Computed values

Within MACE-MPA-0 (machine-learned potential), Al$_2$Co$_3$W (space group P4/mmm, no. 123) is found to have a formation energy of -0.39 eV/atom. Zr2Cu (space group I4/mmm) was studied in WC, where its density of states within about 0.2 eV of the Fermi level equals 0.632 states/eV per atom and its mean Fermi velocity equals 3.911 10⁵ m/s. Within r²SCAN, SnHg$_2$Cu$_4$GeSe$_8$ (space group Amm2, no. 38) (+2.25% shear strain between [010] and [100]) is found to have a calculated band gap of 0.00 eV. B$_2$Al$_4$N$_3$As$_3$ (space group Cm, no. 8) was studied in r²SCAN, where its formation energy equals -0.43 eV/atom. Within PET-OMat-S (machine-learned potential), ZrLaN$_2$ (space group P4/mmm, no. 123) is found to have a formation energy of -1.34 eV/atom. Within PET-OMat-S (machine-learned potential), Na3Cu3P2S8 (space group P1) is found to have a formation energy of -0.57 eV/atom. Within GGA-PBEsol, CuAg$_2$SbSe$_4$ (space group Fmm2, no. 42) is found to have a density of states within about 0.4 eV of the Fermi level of 0.415 states/eV per atom. Within r²SCAN, Ag$_3$Sr (space group R$\bar{3}$m, no. 166) is found to have a volume of 25.1 Å³/atom. Ga2AlAs2Sb (space group P3m1) was studied in GAM, where its shear modulus (Hill average) equals 33.22 GPa, its Young's modulus (Hill average) equals 80.94 GPa, its elastic constant C11 equals 94.75 GPa, its elastic constant C12 equals 29.55 GPa, its elastic constant C13 equals 17.21 GPa and its elastic constant C33 equals 113.4 GPa. PtLa$_4$O$_8$ (space group Cmmm, no. 65) was studied in r²SCAN+rVV10 (remark: doubtful), where its hole mass (harmonic mean over directions) equals 8.423 m_e. Within GGA-PBEsol, AgCd2GaO4 (space group Ama2) is found to have a formation energy of -1.08 eV/atom. Within PET-MAD-S 1.6 (machine-learned potential), In$_2$GeTe$_4$ (space group I$\bar{4}$m2, no. 119) (remark: without LO-TO splitting) is found to have a highest zone-center phonon frequency of 170 cm-1. Within rVV10, SnWTe$_4$ (space group Cm, no. 8) is found to have a volume of 29.1 Å³/atom. Zn$_2$HgMgTe$_4$ (space group Amm2, no. 38) (-1% biaxial strain in the (010) plane) was studied in MN12-SX, where its calculated smallest direct gap equals 1.362 eV. Within r²SCAN+rVV10, wolframite-type magnesium tungstate (+1% biaxial strain in the (001) plane, other dimensions held) (remark: doubtful) is found to have a hole mass (harmonic mean over directions) of 2.508 m_e. NaAuO$_2$ (sodium aurate) (space group Cmcm, no. 63) (+2% uniaxial strain along [010]) was studied in AM05 (remark: doubtful), where its hole mass (harmonic mean over directions) equals 2.124 m_e.